First-principles data

Q: What does r²SCAN+rVV10 give for the ligand transfer F* + AlF(CH3)2 → CH3* + AlF2(CH3), which hands CH3 to a top Zn atom (originally bonded to 4 F and 1 O) on fluorinated wurtzite ZnO (10-10) surface with an F coverage of 11.9 nm⁻² (surface unit cell of 1.34 nm²) (remark: the surface is metastable, as it has a lower form)?
A: The length of the new C-Zn bond in the product is 2.11 Å.